First-principles data

Task: estimate the DFT-PBEsol result for ordered CdS0.8Se0.2 (I4/m, tetragonal).
Answer: reflectance at 589 nm 32.15 %, n at 589 nm 3.607, imaginary part of the refractive index at 589 nm 0.199, n at 193 nm 1.442 and imaginary part of the refractive index at 193 nm 2.041

Q: What does DFT-PBEsol give for TiMoNiGa5 (Pmm2, orthorhombic)?
A: The reflectance at 589 nm is 47.14 %, the n at 589 nm is 3.654, the imaginary part of the refractive index at 589 nm is 2.448, the n at 193 nm is 1.442 and the imaginary part of the refractive index at 193 nm is 3.179.

Q: What does DFT (r2SCAN) give for D022 NbPd3 ((001)-plane biaxial strain: +2.4%, cell clamped out of plane)?
A: The reflectance at 589 nm is 55.29 %, the n at 589 nm is 5.041, the imaginary part of the refractive index at 589 nm is 2.933, the n at 193 nm is 0.821 and the imaginary part of the refractive index at 193 nm is 2.225.

Task: estimate the OFR2 result for Mg3IrO6 (R-3, rhombohedral) (+1% isotropic strain within the (0001) plane).
Answer: reflectance at 589 nm 32.14 %, n at 589 nm 1.425, imaginary part of the refractive index at 589 nm 1.587, n at 193 nm 1.875 and imaginary part of the refractive index at 193 nm 1.336

Task: estimate the DFT-PBEsol result for WSi2 (Pnma, orthorhombic).
Answer: reflectance at 589 nm 45.93 %, n at 589 nm 5.007, imaginary part of the refractive index at 589 nm 0.980, n at 193 nm 2.462 and imaginary part of the refractive index at 193 nm 3.819
When WSi2 (C11b, I4/mmm) is measured, the refractive index is 3.793 (single crystal, at 400 nm, in the basal plane, reflectivity and ellipsometry).

Q: What does DFT (r2SCAN) give for ordered In0.5Ga0.5B2 (Immm, orthorhombic)?
A: The reflectance at 589 nm is 89.15 %, the n at 589 nm is 0.914, the imaginary part of the refractive index at 589 nm is 5.481, the n at 193 nm is 2.466 and the imaginary part of the refractive index at 193 nm is 1.978.

Task: estimate the DFT (r2SCAN) result for Hf6GaSi (P-6m2, hexagonal).
Answer: reflectance at 589 nm 50.56 %, n at 589 nm 3.133, imaginary part of the refractive index at 589 nm 2.876, n at 193 nm 1.709 and imaginary part of the refractive index at 193 nm 2.464

Task: estimate the DFT-PBEsol result for MgSn3Se3Te (Pmm2, orthorhombic).
Answer: reflectance at 589 nm 58.74 %, n at 589 nm 4.321, imaginary part of the refractive index at 589 nm 3.685, n at 193 nm 1.474 and imaginary part of the refractive index at 193 nm 1.932

Q: What does DFT-PBEsol give for NbRu8 (I4/mmm, tetragonal)?
A: The reflectance at 589 nm is 67.94 %, the n at 589 nm is 3.656, the imaginary part of the refractive index at 589 nm is 4.893, the n at 193 nm is 0.797 and the imaginary part of the refractive index at 193 nm is 2.546.

Task: estimate the DFT-PBEsol result for SrO (P6_3/mmc, hexagonal) (-2% isotropic strain within the (11-20) plane).
Answer: reflectance at 589 nm 13.11 %, n at 589 nm 2.135, imaginary part of the refractive index at 589 nm 0.000, n at 193 nm 1.828 and imaginary part of the refractive index at 193 nm 0.640
As measured, unstrained SrO (Fm-3m) has a refractive index of 1.802 (long-wavelength limit, n infinity).

Task: estimate the BEEF-vdW result for In2AlN2As (P3m1, trigonal) (remark: doubtful).
Answer: reflectance at 589 nm 45.11 %, n at 589 nm 2.294 and n at 193 nm 1.319

Q: What does DFT (r2SCAN) give for GaB4P4Sb (Imm2, orthorhombic)?
A: The reflectance at 589 nm is 29.45 %, the n at 589 nm is 3.373, the imaginary part of the refractive index at 589 nm is 0.057, the n at 193 nm is 2.195 and the imaginary part of the refractive index at 193 nm is 3.497.

Q: What does DFT-PBEsol give for Zr2Co2Li (Immm) (-1% uniaxial strain along [010])?
A: The reflectance at 589 nm is 53.10 %, the n at 589 nm is 3.285, the imaginary part of the refractive index at 589 nm is 3.107, the n at 193 nm is 0.760 and the imaginary part of the refractive index at 193 nm is 2.106.

Task: estimate the HSE06+BSE result for ordered Hf0.25Zr0.75O2 (I-42m, tetragonal) (-0.75% isotropic strain within the (100) plane).
Answer: reflectance at 589 nm 15.64 % and n at 589 nm 2.308

Task: estimate the DFT-PBEsol result for Ag5GaAs (P4/mmm, tetragonal).
Answer: reflectance at 589 nm 61.77 %, n at 589 nm 1.772 and imaginary part of the refractive index at 589 nm 3.295

Task: estimate the DFT-PBEsol result for InNbP2O8 (C2/m) (at 9 GPa) (remark: doubtful: the result may have an error that comes from the set-up or the analysis).
Answer: reflectance at 589 nm 7.474 %, n at 589 nm 1.750 and imaginary part of the refractive index at 589 nm 0.054

Task: estimate the DFT (r2SCAN) result for AlBPSb (Pm).
Answer: reflectance at 589 nm 33.44 %, n at 589 nm 3.728, imaginary part of the refractive index at 589 nm 0.229, n at 193 nm 1.432 and imaginary part of the refractive index at 193 nm 2.849

Q: What does DFT (r2SCAN) give for NiCuAl4 (P3m1, trigonal)?
A: The reflectance at 589 nm is 73.08 %, the n at 589 nm is 2.487, the imaginary part of the refractive index at 589 nm is 4.980, the n at 193 nm is 0.644 and the imaginary part of the refractive index at 193 nm is 2.281.

Task: estimate the DFT (r2SCAN) result for Ti2Zr2O (P4/mmm, tetragonal) (+1.6% isotropic strain within the (110) plane).
Answer: reflectance at 589 nm 59.43 %, n at 589 nm 3.174, imaginary part of the refractive index at 589 nm 3.724, n at 193 nm 1.054 and imaginary part of the refractive index at 193 nm 1.820

Task: estimate the HSE06+BSE result for MnSe (P-3m1, trigonal) ((0001)-plane biaxial strain: +2%, cell clamped out of plane).
Answer: reflectance at 589 nm 21.12 % and n at 589 nm 2.700
Experiment gives unstrained MnSe (Fm-3m) a refractive index of 3.12 (at 589 nm).

Task: estimate the DFT-PBEsol result for ferberite (FeWO4) (P2/c) (+2.25% biaxial strain in the (001) plane) (remark: doubtful: two programs disagree under PBEsol).
Answer: reflectance at 589 nm 26.48 %, imaginary part of the refractive index at 589 nm 0.477 and imaginary part of the refractive index at 193 nm 1.370

Task: estimate the DFT (r2SCAN) result for AuGeSb (F-43m, cubic) (uniaxial strain ∥ [110]: +1%).
Answer: reflectance at 589 nm 65.70 %, n at 589 nm 2.966, imaginary part of the refractive index at 589 nm 4.343, n at 193 nm 0.924 and imaginary part of the refractive index at 193 nm 2.227

Task: estimate the DFT-PBEsol result for BaGaP2O8 (C2/m, monoclinic).
Answer: reflectance at 589 nm 3.776 %, n at 589 nm 1.452, imaginary part of the refractive index at 589 nm 0.154, n at 193 nm 2.105 and imaginary part of the refractive index at 193 nm 0.084

Q: What does HSE06+BSE give for cubic KNbO3 (uniaxial strain ∥ [001]: +0.5%)?
A: The reflectance at 589 nm is 20.48 % and the n at 589 nm is 2.653.
Measurements on unstrained KNbO3 (Amm2) find a refractive index of 2.2 (single crystal, at 633 nm).

Task: estimate the DFT-PBEsol result for Rb2Al2PbSn (P4mm) (on the lattice of Rb2In2PbSn) (remark: doubtful).
Answer: reflectance at 589 nm 39.63 % and imaginary part of the refractive index at 589 nm 2.065

Task: estimate the DFT-PBEsol result for NbNi3Ge2 (P63/mmc).
Answer: reflectance at 589 nm 50.48 %, n at 589 nm 3.544, imaginary part of the refractive index at 589 nm 2.825, n at 193 nm 1.893 and imaginary part of the refractive index at 193 nm 2.498

Task: estimate the DFT-PBEsol result for ThCuPO (P4/nmm, tetragonal) ((110)-plane biaxial strain: +2%, cell clamped out of plane).
Answer: reflectance at 589 nm 44.90 %, n at 589 nm 4.470, imaginary part of the refractive index at 589 nm 1.590, n at 193 nm 2.142 and imaginary part of the refractive index at 193 nm 2.192

Task: estimate the DFT-PBEsol result for LiTiPb2O6 (I4/m, tetragonal).
Answer: reflectance at 589 nm 28.49 %, n at 589 nm 1.710, imaginary part of the refractive index at 589 nm 1.490, n at 193 nm 2.060 and imaginary part of the refractive index at 193 nm 1.108

Q: What does DFT-PBEsol give for Mg4IrPtAl2 (P-6m2) (at 6 GPa)?
A: The reflectance at 589 nm is 51.55 %, the n at 589 nm is 3.189, the imaginary part of the refractive index at 589 nm is 2.963 and the imaginary part of the refractive index at 193 nm is 1.811.

Q: What does DFT-PBEsol give for Cr3Si-type Mo3Si ((001)-plane biaxial strain: +3%, cell clamped out of plane)?
A: The reflectance at 589 nm is 58.12 %, the n at 589 nm is 4.195, the imaginary part of the refractive index at 589 nm is 3.616, the n at 193 nm is 1.556 and the imaginary part of the refractive index at 193 nm is 2.619.

Q: What does DFT (r2SCAN) give for Sr2Au10AlGa (P-4m2, tetragonal)?
A: The reflectance at 589 nm is 62.46 %, the n at 193 nm is 1.333 and the imaginary part of the refractive index at 193 nm is 1.507.

Q: What does LAK give for ZrRuSi (P-62m, hexagonal) (remark: doubtful: the k-mesh, or the interpolation on it, may be too coarse)?
A: The reflectance at 589 nm is 52.85 %, the n at 589 nm is 4.398 and the imaginary part of the refractive index at 589 nm is 2.858.